Within r²SCAN+U, orthorhombic Na₂Ce₂Cl₇ (Imm2, No. 44) is found to have an effective density of valence states at 300 K of 1.3e+21 per cm³ and a distance to the next valence band of its spin of 1.01 eV.
Within r²SCAN+rVV10, Gd2Cl5 (P21/m) is found to have an effective density of valence states at 300 K of 1.1e+20 per cm³ and a distance to the next valence band of its spin of 0.00 eV.
Ba3Fe2Ge4O14 (C2) was studied in r²SCAN+U, where its effective density of valence states at 300 K equals 1.9e+20 per cm³, its distance to the next valence band of its spin equals 0.58 eV and its distance to the valence top of the other spin equals 0.32 eV.
triclinic Bi₁₇W₃O₃₄ (P1, No. 1) was studied in r²SCAN+U, where its effective density of valence states at 300 K equals 5.7e+20 per cm³, its distance to the next valence band of its spin equals 1.05 eV and its distance to the valence top of the other spin equals 1.07 eV.
monoclinic NaGdAs₂O₇ (C2, No. 5) was studied in r2SCAN, where its effective density of valence states at 300 K equals 2e+20 per cm³, its distance to the next valence band of its spin equals 0.04 eV and its distance to the valence top of the other spin equals 0.10 eV.
Within r²SCAN+U, trigonal K₂RaMnV₂O₈ (P3̄m1, No. 164) is found to have an effective density of valence states at 300 K of 2e+21 per cm³, a distance to the next valence band of its spin of 0.00 eV and a distance to the valence top of the other spin of 1.09 eV.
monoclinic Fe₃O₂F₄ (C2/m, No. 12) was studied in r²SCAN+U, where its effective density of valence states at 300 K equals 1.4e+21 per cm³, its distance to the next valence band of its spin equals 0.28 eV and its distance to the valence top of the other spin equals 1.22 eV.
K3Tl3CoO8 (R-3m) was studied in r2SCAN, where its effective density of valence states at 300 K equals 1.1e+20 per cm³, its distance to the next valence band of its spin equals 0.00 eV and its distance to the valence top of the other spin equals 0.21 eV.
trigonal Cs₂CeYSe₄ (P3̄m1, No. 164) was studied in r²SCAN+rVV10, where its effective density of valence states at 300 K equals 1.1e+21 per cm³, its distance to the next valence band of its spin equals 1.60 eV and its distance to the valence top of the other spin equals 1.55 eV.
LiAlCr4Te8 (F-43m) was studied in r²SCAN+rVV10, where its effective density of valence states at 300 K equals 4.5e+19 per cm³, its distance to the next valence band of its spin equals 0.00 eV and its distance to the valence top of the other spin equals 0.10 eV.
monoclinic NaAm₃Ti₂Sb₂O₁₄ (C2/m, No. 12) was studied in r2SCAN, where its effective density of valence states at 300 K equals 1.4e+20 per cm³, its distance to the next valence band of its spin equals 0.00 eV and its distance to the valence top of the other spin equals 2.63 eV.
Within r²SCAN+U, monoclinic MgMoF₅ (P2₁/c, No. 14) is found to have an effective density of valence states at 300 K of 1e+21 per cm³, a distance to the next valence band of its spin of 0.00 eV and a distance to the valence top of the other spin of 2.90 eV.
Within r²SCAN+rVV10, monoclinic Na₃Bi₂CrSe₆ (C2/m, No. 12) is found to have an effective density of valence states at 300 K of 5.9e+19 per cm³, a distance to the next valence band of its spin of 0.16 eV and a distance to the valence top of the other spin of 0.02 eV.
Within r²SCAN+U, hexagonal Ca₂Co₃O₈ (P6₃mc, No. 186) is found to have an effective density of valence states at 300 K of 5.1e+20 per cm³, a distance to the next valence band of its spin of 0.00 eV and a distance to the valence top of the other spin of 0.33 eV.
Within r²SCAN+rVV10, orthorhombic Cm₂Se₂S (Cmcm, No. 63) is found to have an effective density of valence states at 300 K of 5.1e+18 per cm³, a distance to the next valence band of its spin of 0.39 eV and a distance to the valence top of the other spin of 0.43 eV.
monoclinic KAmSiSe₄ (P2₁, No. 4) was studied in r²SCAN+rVV10, where its effective density of valence states at 300 K equals 2.3e+20 per cm³, its distance to the next valence band of its spin equals 0.01 eV and its distance to the valence top of the other spin equals 0.39 eV.